First-principles data

U2Rb2CsO7 in #63
functional: r²SCAN+U
average volume per atom: 18.2 Å^3/atom

Nb8Ru in I4/mmm
functional: DFT (r2SCAN)
average volume per atom: 17.4 Å^3/atom

Rb3NpP2O8 in #12
functional: DFT (r2SCAN)
average volume per atom: 17.0 Å^3/atom

Zn2Ba in #12
functional: DFT (r2SCAN)
average volume per atom: 28.3 Å^3/atom

AlCu2Ca2 in #15
functional: DFT (r2SCAN)
average volume per atom: 21.1 Å^3/atom

Ga4Co5Mg in #123
functional: DFT (r2SCAN)
average volume per atom: 12.1 Å^3/atom

Zn4PdSr2Si3 in #115
functional: DFT (r2SCAN)
average volume per atom: 19.1 Å^3/atom

Al2TiBr8 in C2/c
functional: r²SCAN+U+rVV10
average volume per atom: 30.5 Å^3/atom

Rh2Ni3Co2 in #12
functional: DFT (r2SCAN)
average volume per atom: 11.8 Å^3/atom

Cr3Nb6O11 in P-3m1
functional: r²SCAN+U
average volume per atom: 12.1 Å^3/atom

MgBa2Te3 in #62
functional: r²SCAN+rVV10
average volume per atom: 37.2 Å^3/atom

RhNi3Co in #15
functional: DFT (r2SCAN)
average volume per atom: 11.4 Å^3/atom